Calculated properties

With DFT-r2SCAN, we obtain for a free-standing (111) nanofilm (thickness 1.84 nm) of CoSi2 (cobalt disilicide) (Fm-3m, No. 225) (18 atomic layers, Si termination top and bottom, bulk-truncated d_12(Si–Co) = 0.77 Å, ordered F adatoms (8.2 nm⁻²) on the top face only, 300 K, I ∥ [10-1], site-projected within atomic spheres) (remark: partly reconstructed from the ideal cut) a ballistic conductance projected onto layer 12 from the top (Si), normalised to the total of 1.8 %, a ballistic conductance projected onto layer 13 from the top (Si), normalised to the total of 2.0 %, a ballistic conductance projected onto layer 14 from the top (Co), normalised to the total of 14.5 %, a ballistic conductance projected onto layer 15 from the top (Si), normalised to the total of 1.9 %, a ballistic conductance projected onto layer 16 from the top (Si), normalised to the total of 2.4 % and a ballistic conductance projected onto layer 17 from the top (Co), normalised to the total of 18.0 %.
Calculations on OH-terminated a-HfO2 (6.7 OH/nm² before exposure) after taking up 3.3 HF/nm² (cell area 1.20 nm²) with r²SCAN+rVV10 (remark: a rebuilt layer, which a real surface needn't reach; from a provisional projection; one patch of a glass that a learned potential made) yield a mean ICOHP of the intact O–Hf back bonds before modification, for surface O bonded to 1 H of the added atoms of -4.98 eV and a mean ICOHP per intact O–Hf back bond in the modified surface, surface O carrying 1 added H of -3.90 eV.
Calculations on SiCl(CH3)3 + Si2H6 → SiHCl(CH3)2 + CH3SiH2SiH3 (gas-phase ligand exchange) with ωB97X-D3(BJ) yield a length of the newly formed Si–H bond in the first product of 1.48 angstrom, a Si–H Mayer bond order in the first product (new bond) of 0.95, a Si Hirshfeld charge (first product) of 0.37 e, a length of the newly formed Si–C bond in the second product of 1.88 angstrom, a second-product Mayer bond order for the newly created Si–C bond of 1.11 and a q_Hirshfeld(Si) at the reaction site in the second product of 0.23 e.
Calculations on the gas-phase reaction WCl5 + B(OH)(OSiH3)2 → W(OB(OSiH3)2)Cl4 + HCl (second reactant: a molecular model of boron's hydroxyl; surface modeled: silica) with ωB97X-D3(BJ) yield a length of the newly formed W–O bond in the first product of 1.80 angstrom, a W–O Mayer bond order in the first product (new bond) of 1.24, a W Hirshfeld charge (first product) of 0.61 e, a length of the newly formed H–Cl bond in the second product of 1.28 angstrom and a second-product Mayer bond order for the newly created H–Cl bond of 0.99.
Calculations on an O atom (of a hydroxyl; neighbours Ga at 1.91 Å (which has 4 O), In at 2.22 Å (6 O), In at 2.27 Å (6 O); H at 0.994 Å; 0.99 Å from the defect) at interstitial H (charge +1; as a hydroxyl; nearest metals Ga at 2.3 Å, In at 2.6 Å, In at 2.8 Å, In at 3.0 Å and In at 3.0 Å) in indium gallium oxide (amorphous, 3 In per 1 Ga) with r²SCAN with half a core hole (remark: such values missed their lab check; a learned potential made the glass) yield a chemical shift of the O K absorption edge onset vs. the same atom with the defect absent of 1.79 eV and an O K-edge absorption centroid shift relative to the same atom without the defect of 1.60 eV.
Calculations on Si-Si bond cleavage in Si(SiH3)F2-SiH3 (a cluster model of silicon) by H3PO4 in aqueous solution (plus 3 explicit H2O, etchant conc. 1 M, proceeding associatively) with ωB97M-V/SMD//B3LYP-D4 (remark: this method missed its lab check) yield a ΔG(separated reactants → reactant complex) at 25 °C of 18.4 kJ mol⁻¹, a relative Gibbs energy of the intermediate adduct (25 °C, separated reactants taken as zero) of 30.8 kJ mol⁻¹, a Gibbs free energy of TS2 (Si–Si cleavage with 2 H transfers) relative to the separated reactants at 25 °C of 96.8 kJ mol⁻¹ and a free energy of the product complex with respect to the isolated reactants at 25 °C of -91.9 kJ mol⁻¹.
Calculations on the reaction cyclo[CH2CH2CH2CHCH]* → cyclo[CH2CH2CHCHCH]* + H* on Si-terminated PtSi(011) (axes b < a < c) with r²SCAN+rVV10//rev-vdW-DF2 (remark: the same calculation in rev-vdW-DF2 missed its lab check; no saddle, as the path falls straight to the products) yield a top of the proposed energy profile, referenced to the adsorbed reactant of 1.21 eV and a peak energy of the proposed reaction pathway with respect to the gaseous reactant of -0.96 eV.
With RPBE-D3//r²SCAN+rVV10, we obtain for Ta(NMe2)5 adsorbed on hydroxylated anatase TiO2(001), with 4.7 terminal OH per nm² (associative (non-dissociative) adsorption at 0.78 nm⁻²) (remark: not checked against measurements; the gap nearly closes, so it's sensitive to the cell and method; the real surface's reconstruction is left out; at best metastable, as a reacted form is lower in r2SCAN+rVV10) an adsorption energy E_ads (negative = exothermic) of -1.02 eV.
Calculations on an isolated neutral B–Na atom pair (lowest electronic state found, interaction energy divided by the bare nuclear Coulomb repulsion) with scalar-relativistic r²SCAN (remark: not checked against measurements) yield a screening function of the repulsive pair potential at 0.25 Å of 0.279, a screening function of the repulsive pair potential at 0.3 Å of 0.238, a screening function of the repulsive pair potential at 0.35 Å of 0.201, a screening function of the repulsive pair potential at 0.4 Å of 0.167, a screening function of the repulsive pair potential at 0.45 Å of 0.138 and a screening function of the repulsive pair potential at 0.5 Å of 0.113.
Calculations on an O atom (bonded to 2 In, 1 Ga and 1 Zn; 3.41 Å from the defect) at interstitial H (charge +1; as a hydroxyl; nearest metals Ga at 2.4 Å, Zn at 2.5 Å, In at 2.9 Å, Zn at 2.9 Å and Zn at 3.0 Å) in reduced-density amorphous InGaZnO4 (ρ = 5.24 g cm⁻³) with DFT-r2SCAN (remark: not checked against measurements; a learned potential made the glass; includes a lasting rearrangement of the glass; without the cell's charged background, about 0.2 eV higher per unit of positive charge; with the core hole its sign may differ) yield an initial-state O 1s core-level binding energy shift relative to the O average in the defect-free film of 0.84 eV and a change in the atom's initial-state O 1s binding energy on introducing the defect of 0.23 eV.
With PBE0-D3(BJ)/SMD//B3LYP-D4, we obtain for the conversion of HF and Si(GeH3)4 to SiF(GeH3)3 and GeH4 in an aqueous medium (in pure water, 1 M undissociated molecules, continuum solvation only) (remark: checked against only a few measurements; the continuum hydrates HF too weakly) a reaction free energy at 25 °C of -52.2 kJ mol⁻¹.
Calculations on an In atom (bonded to 5 O; 3.98 Å from the defect) at an O vacancy (charge 0; the missing O was bonded to 2 In, 1 Ga and 1 Zn; nearest metals In at 1.5 Å, In at 1.7 Å, Ga at 2.3 Å, Zn at 2.9 Å and Ga at 3.4 Å) in non-crystalline In–Ga–Zn oxide with [In]:[Ga]:[Zn] = 3:1:2 with LAK on r²SCAN geometries (remark: such values missed their lab check, which had only other elements; a learned potential made the glass; includes a lasting rearrangement of the glass) yield a ¹¹⁵In C_Q of -227 MHz.
Calculations on a full inhibitor layer of dichlorodimethylsilane (bound by SiMe2Cl2 + H* → SiC2H6Cl* + HCl) on model SiOCH: methylated a-SiO2, 2.8 Si-CH3 nm⁻², 1.4 OH nm⁻² (in-plane cell area 1.45 nm², areal density of 0.7 molecules/nm²) with r²SCAN+rVV10 (remark: another form might fill its gaps; one patch of a glass that a learned potential made; the slab may have a lower form; this layer may not form) yield an E_HOMO − E_vac of the slab of -7.40 eV and a conduction-band edge of the slab with respect to the vacuum level of -1.37 eV.
Calculations on GeCl4 + Zn(C2H5)2 → GeCl3CH2CH3 + Zn(C2H5)Cl (gas-phase ligand exchange) with ωB97X-D3(BJ) yield a Ge–Cl interatomic distance for the bond that reacts in the first reactant of 2.11 angstrom, a MBO(Ge–Cl) for the reacting bond in the first reactant of 1.12, a first reactant's Hirshfeld charge on germanium of 0.42 e, a Zn–C interatomic distance for the bond undergoing reaction in the second reactant of 1.96 angstrom, a Mayer bond order in reactant 2 of the Zn–C bond involved in the reaction of 0.97 and a charge on the zinc centre in the second reactant by Hirshfeld partitioning of 0.48 e.
Calculations on the gas-phase dissociative ionization e⁻ + cyclohexanone → C6H9O⁺ (SMILES O=C1[CH]CCCC1) (rearranged) + H + 2 e⁻ with ωB97M-V//ωB97X-D3(BJ) yield a thermochemical threshold at 0 K of 11.33 eV.
With r²SCAN+rVV10, we obtain for antiparallel BL ZrSe2 in the AbC AcB → AbC BaC sliding transition (under a normal load of 1 GPa, stacking sequence read from the bottom, uppercase = anion) (remark: not checked against measurements) a cell parameter a (kept at the isolated-layer value) of 3.791 angstrom, a Δ(V_vac,top − V_vac,bottom) of -147.2 mV, a switchable 2D polarisation (half the magnitude of the change in vertical dipole per unit area) of 0.652 pC/m, an activation energy for interlayer sliding of 19.34 meV per unit cell, an interlayer slip barrier per unit interface area of 1.553 meV/Å^2 and a peak shear stress between the layers of 355 MPa.